Formula; Symmetry; System; Method; Remark; Result
Ga5AlN2P4; Cm; C substituting for N (site 1 of 2), 1 in 6; HSE; -; "theoretical width of the largest electronic gap close to E_F 0.882 eV; theoretical E_LUMO − E_HOMO 0.000 eV"
Ba2Ag3In6 intermetallic; P-62m, No. 189; (10-10)-oriented surface, t_film = 14.9 Å; r²SCAN; -; WF 3.00 eV
B5CMo10; P2, No. 3; two dopants in close proximity; r²SCAN; doubtful: the cell, or its vacuum, may be too small for this result; energy change ΔE on forming the pair from isolated defects -0.380 eV
CGe3Si3Sn; Pmm2, No. 25; -; r²SCAN; -; N(E) within ~0.4 eV of E_F 0.117 states/eV per atom
V2CrS6; C2/m; -; rVV10; -; V/N 18.0 Å³/atom
AgCu2BiF8; I422; Cr substituting for Cu, 1 in 4; HSE; doubtful; theoretical width of the largest electronic gap close to E_F 1.831 eV
LiBaP (lithium barium phosphide); P63/mmc, No. 194; -; r²SCAN; -; V/N 25.6 Å³/atom
CN2Zr6; P-31m, No. 162; -; MACE-MPA-0 (machine-learned potential); without LO-TO splitting; highest Γ-point phonon frequency 492 cm⁻¹
Ti3B4; Immm; Br substituting for B (3-fold site), 5% Br; OFR2; -; N(E) within ~0.4 eV of E_F 0.317 states/eV per atom
ordered Mg1.5Cd0.5Sc3Ag; I4mm, No. 107; -; r²SCAN; -; enthalpy of formation -0.18 eV per atom
Ca6AuAg intermetallic; I4/mmm, No. 139; neutral Ar in an interstitial position, relative to the pure elements, supercell of 32 atoms; GGA-PBEsol; doubtful: it relaxed to a cell whose proportions differ from the given one's by over 8%; E_form 2.40 eV
Sc3Zr3FeBi2 intermetallic; P-62m, No. 189; -; GGA-PBEsol; -; enthalpy of formation -0.43 eV per atom